Q: What does DFT (PBEsol) give for Va_Sc⁰ (site 1 of 2) in Sc2InAlO6 (#146) (pure-element reservoirs, 40-atom supercell)?
A: The formation energy is 13.3 eV.

Task: estimate the DFT (PBE) result for Al2CS(11-20) surface (#160) (film thickness 3.5 Å).
Answer: avg. NN distance rNN 2.011 Å, distance between the top and bottom atomic planes of the slab 2.360 Å and minimum interatomic distance 1.922 Å

Task: estimate the DFT (PBEsol) result for orthorhombic copper diselenide(010) surface (film thickness 12.5 Å).
Answer: DOS near EF (about ±0.2 eV) 0.524 states/eV per atom

Task: estimate the r²SCAN+rVV10 result for InGaS2 (#160).
Answer: mean atomic volume 24 Å^3/atom

Q: What does DFT (PBE) give for Va_Ca⁰ (next to 4 C, 6 Ca and 10 Si) in Ca2Si3C (#155) (pure-element reservoirs, 24-atom supercell)?
A: The formation energy is 1.3 eV.

Q: What does HSE06 hybrid DFT give for a (11-20) film of LiPt (about 8 Å thick, with Au for the outermost Li)?
A: The E_vac − EF is 5.2 eV.

Task: estimate the DFT (PBEsol) result for B_i⁰ in B2NP (#160) (pure-element reservoirs, 28-atom supercell).
Answer: formation energy 1.9 eV

Task: estimate the r2SCAN meta-GGA result for Va_N⁰ (next to 4 Al) in InGa2Al2N5 (#8) (30-site supercell).
Answer: avg. 1NN radial relaxation around the defect (+ outward, − inward) 0.071 Å and displacement d_max of the most displaced host atom 0.108 Å

Task: estimate the r2SCAN meta-GGA result for Sr2Pt2Cd(100) surface (#71) (film thickness 9.1 Å).
Answer: DOS near EF (about ±0.2 eV) 0.446 states/eV per atom

Task: estimate the DFT (PBEsol) result for the (010) surface of Co4SiGe3 (Cm) (5.5 Å film).
Answer: surface energy σ 2.0 J/m2

Q: What does r²SCAN+D3(BJ) give for AuAlGa(110) surface (#216) (film thickness 6.4 Å) (remark: doubtful: it includes the strain energy of another functional's geometry)?
A: The surface energy σ is 1.3 J/m2.

Task: estimate the HSE06 hybrid DFT result for P_C (next to 3 Si and 1 Ti) in TiSiC2 (#160) (x_P = 7.14%) (remark: doubtful).
Answer: net μ_spin per cell 0.500 μ_B and largest local magnetic moment (spin contribution) 0.140 μ_B

Q: What does PW91 give for a sheet of Ge6TeS5?
A: The IP is 4.6 eV.

Task: estimate the HSE06+D3(BJ) result for Bi2SbAsSe3Te3 (#6).
Answer: calculated band gap 0.2 eV

Q: What does DFT (PBEsol) give for P_Si (next to 1 Ge and 3 Si) in SiGe (#160) (6.25% P doping, in-plane biaxial strain of +0.5%, (0001) orientation (pseudocubic {111}))?
A: The calculated largest energy gap near the Fermi level is 0.286 eV and the calculated E_gap (HOMO-LUMO) is 0.000 eV.
Measurements on Si0.5Ge0.5 (alloy, amorphous) find an optical gap of 1.45 eV (film, hydrogenated a-Si,Ge:H, about 50 at.% Ge, glow discharge, Tauc plot).

Q: What does DFT (PBE) give for Fe4Te7S (#146)?
A: The mean atomic volume is 20 Å^3/atom.